crystal  symmetry  case  theory  remark  highest-frequency Γ mode without LO–TO splitting [cm⁻¹]
Sr2CN2F2  P-3m1  -0.5% uniaxial strain along [1-100]  optB88-vdW  without LO-TO splitting  2072
In4N3Sb  R3m  -  PBEsol  without LO-TO splitting  582
MgHg2Pb2S5  Imm2  -  HSE06  without LO-TO splitting  333
BaZnGa2Al  I-4m2  -  r²SCAN  without LO-TO splitting  255